At the ωB97M-V/C-PCM//B3LYP-D4 level, the solution reaction H2O + Ti(OH)3(OHf(OH)3) → Hf(OH)4 + Ti(OH)4 (solvent: water) (purely implicit solvation in pure water, undissociated molecules at 1 M) (remark: checked against only a few measurements) shows a Gibbs energy of reaction at 25 °C of 9.1 kJ/mol.

At the PBE0-D3(BJ)//ωB97X-D3(BJ) level, the gas-phase reaction HN(CH3)2 + cyclo[CH2SiH2CH2SiH2] → CH3N(CH3)SiH2CH2SiH2CH3 (second reactant: a molecular model of a carbosilane ring of two Si; surface modeled: a low-k organosilicate) (remark: not checked against measurements) shows a reaction enthalpy at 298 K of -131.2 kJ/mol.

At the LAK + Boltzmann transport with a constant relaxation time level, Ir3Ge7 in Im-3m, cubic (r2SCAN-relaxed structure) (remark: the same calculation in r2SCAN missed its lab check on Hall coefficients for a constant mean free path; its Fermi surface is small, so slight doping could change this greatly) shows an ordinary weak-field Hall coefficient at 295 K (negative if electron-like) of 282 ×10⁻¹⁰ m³/C.

According to HISS, a-InGaZnO (In:Ga:Zn = 2:1:1) with one O atom replaced by F (O position with first-shell Ga at 1.83, 1.84 Å and Zn at 2.03 Å in the undefected host, EF at the CB minimum, (1/2)F2 and (1/2)O2 as energy references) (remark: a learned potential made the glass; not checked against measurements; one site in one model; includes a lasting rearrangement of the glass) has a formation energy (charge -1) of 0.70 eV.

According to RPBE on rescaled PBEsol geometries, the silver impurity atom on the (111) facet of Ni (nickel) in Fm-3m, cubic (Ag dopant occupying a step-edge Ni lattice site, one dopant per 7.3 Å step length, non-reconstructed (332) vicinal slab, 11.3 Å terraces, close-packed B-step with a triangular microfacet) has a magnetic moment of Ag of 0.0 μB.

According to transition-state theory on r²SCAN+rVV10, the reaction O-H* + MoO2Cl2 → O-MoO2Cl* + HCl (first ligand exchange) on 4H-SiC(0001), with one OH on each top Si atom (0.98 nm² cell) (remark: this method missed its lab check on barriers; a higher saddle may lie on the way; on the hexagonally stacked one of this polytype's two terraces) has a log10 of the rate constant of crossing the barrier in s⁻¹ (from the adsorbed state, 300 °C) of 5.3 and a log10 of the rate constant of crossing the barrier in s⁻¹ (from the adsorbed state, 400 °C) of 6.0.

At the PBEsol + defect scattering theory level, Re replacing Sc in Al3Sc (scandium trialuminide) in Pm-3m, cubic (remark: not checked against measurements) shows a residual resistivity in the dilute limit of 21.7 μΩ cm per at.%.

According to optB88-vdW//r²SCAN+rVV10, the reaction Mo(CO)5* + H2 → Mo(CO)4(H2)* + CO on amorphous Ta2O5 substrate (OH coverage 4.7 nm⁻²) on which Mo(CO)6 has reacted to give surface-bound Mo(CO)5 and free CO (1.27 nm² surface unit cell) (remark: not checked against measurements; one patch of a glass that a learned potential made; the ligand could probably leave far faster unaided; the reference surface relaxed to a lower form; the saddle may be that of another motion; the slab has a lower form) has a transition-state energy (relative to the separated reactants) of 0.91 eV.

At the ωB97M-V//ωB97X-D3(BJ) level, the gas-phase dissociation NiH(acac)⁺ → Ni(acac)⁺ + H (acac: acetylacetonato) (remark: not checked against measurements) shows a dissociation energy at 0 K of 1.24 eV.

At the r²SCAN+rVV10 level, tetrakis(dimethylamido)hafnium adsorbed on a full inhibitor layer of HCOOH (bound by HCOOH + NH2* → CHO2* + NH3; 4.3 per nm²) on amorphous Si3N4 with 4.3 NH2 and 4.3 NH per nm² (1.16 nm² cell) (remark: one patch of a glass that a learned potential made; the slab has a lower form) shows a shortest distance from the molecule's Hf to an inhibitor's O of 2.42 Å, a height of the precursor's Hf above the undisturbed layer's top heavy atom of 1.8 Å and a net Bader charge of the adsorbed molecule of 0.02 e.

According to r²SCAN on HSE06 geometries, B replacing Si in sinoite (disilicon dinitride oxide) (charge +1, spin 1, about C1 symmetry, nucleus: Si with 1 O at 1.61 Å and 3 N at 1.69 to 1.80 Å, 4.28 Å from the atom with the most spin) (remark: the isotropic part lacks core polarization) has an isotropic ²⁹Si hyperfine coupling a of 11.4 MHz and an axial ²⁹Si hyperfine coupling b (A∥ = a + 2b) of -0.14 MHz.

According to r²SCAN+rVV10, imidazole adsorbed on bare Cu(111) (undissociated, 1.14 molecules/nm²) (remark: this method missed its lab check) has an adsorption energy (negative if bound) of -1.03 eV.

At the r²SCAN+rVV10 level, a wurtzite Al0.75Sc0.25N(0001) film sandwiched between C-terminated TaC(111) electrodes under short-circuit conditions (tFE = 8 cation layers, ordered alloy (minority-cation zigzag chains), B1-TaC strained to match the FE, single domain, abrupt electrode/FE interfaces) (remark: this method missed its lab check; includes any change in the interface's bonding) shows a change in the electron barrier on polarization switching (pointing away from the electrode minus toward it) of -0.76 eV, a change in the electron barrier on polarization switching (pointing away from the electrode minus toward it, scaled to a thick film) of -0.73 eV and an effective screening length of -0.027 Å.

At the CCSD(T)//ωB97X-D3(BJ) level, the gas-phase dissociative ionization e⁻ + ZnEtI → ZnEt⁺ + I + 2 e⁻ (remark: not checked against measurements) shows a thermochemical threshold energy at 0 K of 10.42 eV.

According to ωB97M-V/SMD//B3LYP-D4 with 12 explicit outer waters, [ZnF(OH)(H2O)3](aq) (trigonal-bipyramidal geometry, singlet state) has a total intrinsic atomic orbital charge on the outer waters of -0.10 e.

According to DFT-r2SCAN, a neutral Co vacancy in CoSi2 in Fm-3m (remark: not checked against measurements) has a formation energy (against bulk Co) of 2.06 eV.

At the r²SCAN + a Boltzmann size-effect model level, NiB in Cmcm ((110) top surface, current along [001], single crystal with fully diffuse surfaces) (remark: not checked against measurements; its bulk resistivity comes from a calculation that missed its lab check) shows a thin-film resistivity at 295 K (5 nm thick) of 16.4 μΩ cm, a thin-film resistivity at 295 K (10 nm thick) of 12.4 μΩ cm and a thin-film resistivity at 295 K (20 nm thick) of 10.2 μΩ cm.

At the transition-state theory on r²SCAN+rVV10 level, the etch step (*O)Si(OH)3 + H2O(g) → *OH + Si(OH)4(g) (H2O breaking the last Si-O back bond, with a neighbouring group of the surface as the proton's relay; once the site has reacted with 2 H2O) on single-silanol-terminated (101) surface of α-cristobalite SiO2 with a hydroxyl density of 4.9 nm⁻² (1.63 nm² supercell) (remark: this method missed its lab check on barriers) shows a log10 of the rate of crossing the barrier in s⁻¹ (from the gas at 1 Torr, per free site, 250 °C) of -7.2, a log10 of the rate of crossing the barrier in s⁻¹ (from the gas at 1 Torr, per free site, 600 °C) of -4.0, a log10 of the rate constant of crossing the barrier in s⁻¹ (from the adsorbed state, 25 °C) of -13.6, a log10 of the rate constant of crossing the barrier in s⁻¹ (from the adsorbed state, 250 °C) of -2.7 and a log10 of the rate constant of crossing the barrier in s⁻¹ (from the adsorbed state, 600 °C) of 3.0.

According to HSE06-D3//r²SCAN+rVV10, GeCl4 adsorbed on a free monolayer of MoS2 (coverage 0.72 per nm², intact) (remark: not checked against measurements) has an adsorption energy (negative if bound) of -0.64 eV.

At the RPBE//rev-vdW-DF2 level, the reaction CHC* + O* → C2* + OH* on Ru(10-11) shows an activation barrier from the separately adsorbed reactants of 1.63 eV.

At the DFT-r2SCAN level, Si on Hf's site in monoclinic HfO2 in P21/c (charge 0) shows a Bader charge of O (one atom 1.6 Å from the defect's centre) of -1.47 e, a Bader charge of O (mean over 3 atoms 1.7 Å from the defect's centre) of -1.49 e, a Bader charge of O (one atom 2.7 Å from the defect's centre) of -1.30 e, a Bader charge of O (one atom 2.8 Å from the defect's centre) of -1.31 e, a Bader charge of O (one atom 2.9 Å from the defect's centre) of -1.29 e and a Bader charge of Hf (one atom 3.0 Å from the defect's centre) of 2.65 e.

At the r²SCAN+rVV10 level, the reaction [C2H5S]* + Mo(CO)6 → [C2H5S]Mo(CO)5* + CO at a full inhibitor layer of ethanethiol (bound by EtSH → C2H5S* + ½ H2; 5.9 per nm²) on Mo(110) (clean surface) (1.54 nm² surface unit cell) (remark: not checked against measurements; from a constrained structure, not a true saddle) shows a transition-state energy (relative to the separated reactants) of 3.91 eV and an activation barrier (from the adsorbed state) of 4.37 eV.

According to r²SCAN+rVV10, the band of the C-H stretch of CH bonded to two C and Hf (the higher in wavenumber of 2 such; 4 modes per cell) at the reacting site after the step O-H* + Hf(MeCp)2Me(OMe) → O-Hf(MeCp)2(OMe)* + CH4 on hydroxylated α-Al2O3(0001), with 15.3 bridging OH per nm² (1.4 nm² cell) (remark: such values missed their lab check in r2SCAN+rVV10; the product may have lower forms) has a harmonic wavenumber (intensity-weighted mean) of 3220 cm-1, an anharmonic wavenumber (Morse estimate) of 3093 cm-1 and a harmonic wavenumber with D in place of H of 2389 cm-1.

At the a collision-limit estimate on ωB97M(2)//PBE0-D3(BJ) level, the gas-phase reaction InBr3(OMe2) → InBr3 + Me2O (remark: not checked against measurements) shows a log10 of an upper bound on the high-pressure rate constant in s⁻¹ (200 °C) of 7.3, a log10 of an upper bound on the high-pressure rate constant in s⁻¹ (300 °C) of 9.1 and a log10 of an upper bound on the high-pressure rate constant in s⁻¹ (400 °C) of 10.4.

At the r²SCAN + harmonic transition-state theory level, silicon dangling bond with two Si neighbors and one O neighbor, near the interface between Si(001) and SiO2 (1.2 Å into the Si from interface 1, total charge 0, reaction: Si• + H2 → Si-H + H) (remark: one path at one site in one model; the released atom ends up bonded, not free; only H's modes are counted; no tunnelling; the same calculation in HSE06 missed its lab check) shows a kinetic isotope effect on the forward rate, hydrogen over deuterium (at 125 °C) of 5.1, a kinetic isotope effect on the forward rate, hydrogen over deuterium (at 400 °C) of 3.0, a kinetic isotope effect on the reverse rate, hydrogen over deuterium (at 125 °C) of 4.2 and a kinetic isotope effect on the reverse rate, hydrogen over deuterium (at 400 °C) of 2.3.

According to CCSD(T)//ωB97X-D3(BJ), the gas-phase DI channel e⁻ + SnHF2 → 2e⁻ + SnHF⁺ + F (remark: not checked against measurements) has a thermochemical threshold energy at 0 K of 12.91 eV.

At the DFT-r2SCAN level, an O atom (bonded to 3 Ga; to 1 In and 3 Ga without the defect; 3.79 Å from the defect) at interstitial H (charge +1; as a hydroxyl; nearest metals Ga at 2.5 Å, Ga at 2.5 Å, In at 2.6 Å, Ga at 2.9 Å and Ga at 3.3 Å) in a-InGaZnO (In:Ga:Zn = 1:2:1) (remark: such values missed their lab check; a learned potential made the glass) shows a quadrupole coupling C_Q of ¹⁷O of 4.34 MHz and a field-gradient asymmetry η of 0.40.

At the r²SCAN-D4//ωB97X-D3(BJ) level, the gas-phase protolysis MoOCl4 + (CH3)2NNH2 → MoO(CH3N(CH3)NH)Cl3 + HCl (remark: the same calculation in ωB97M-V missed its lab check on transition metals' reaction enthalpies) shows a reaction enthalpy at 298 K of -55.7 kJ/mol.

According to ωB97M-V without VV10//ωB97X-D3(BJ), gaseous SiMe(OEt)3 (name: triethoxy(methyl)silane) has a dipole moment of 1.35 D.

According to optB88-vdW//PBE0-D3(BJ), the gas-phase reaction Cu(acac)2 → Cu(acac)(CH3) + CH3C(O)CHCO (acac: acetylacetonate) (remark: the same calculation in ωB97M-V missed its lab check on main-group barriers; the saddle lies below the separated products; a bond opens before this saddle, over an unknown barrier) has an activation enthalpy at 298 K (one step) of 182.1 kJ/mol.

At the PBE0-D3(BJ)//ωB97X-D3(BJ) level, the gas-phase ion-pair formation e⁻ + Sn(NEtMe)2 → Sn(NEtMe)⁻ + NEtMe⁺ (rearranged) + e⁻ (remark: not checked against measurements) shows a thermochemical threshold energy at 0 K of 6.97 eV.

According to scalar-relativistic ωB97M-V, an isolated Ne⁰–K⁰ atom pair (lowest electronic state found, relative to the separated-atom limit) (remark: not checked against measurements) has an interaction energy (0.9 Å apart) of 70.00 eV, an interaction energy (1 Å apart) of 48.99 eV, an interaction energy (1.1 Å apart) of 35.28 eV, an interaction energy (1.2 Å apart) of 25.34 eV, an interaction energy (1.3 Å apart) of 17.84 eV and an interaction energy (1.4 Å apart) of 12.32 eV.